Simulation summary

Q: What does r²SCANh give for monoclinic AgPS3 in No. 12?
A: The computed minimum direct band gap is 2.60 eV, the crystallographic density Dx is 3.50 g/cm3 and the energy relative to competing phases is 4 meV per atom.

Task: estimate the HSE06 hybrid DFT result for tetragonal FeNa2SiS4 in No. 82.
Answer: computed minimum direct band gap 3.45 eV

Q: What does PBE0 give for Rb2KFeF6 in Fm-3m?
A: The computed minimum direct band gap is 6.23 eV and the crystallographic density Dx is 3.53 g/cm3.

Q: What does HSE06 hybrid DFT give for HgF2 in P63/mmc?
A: The computed minimum direct band gap is 2.56 eV.

Q: What does r²SCAN+rVV10 give for monoclinic Au3CuTl2Se3 in No. 13?
A: The computed minimum direct band gap is 1.18 eV.

Task: estimate the r²SCAN+rVV10 result for orthorhombic HgCuRbS2 in No. 66.
Answer: computed minimum direct band gap 0.32 eV

Q: What does HSE06 hybrid DFT give for monoclinic ScCrO4H2 in No. 9?
A: The computed minimum direct band gap is 4.49 eV.

Q: What does r2SCAN meta-GGA give for cubic BiYRa2O6 in No. 225?
A: The computed minimum direct band gap is 2.55 eV.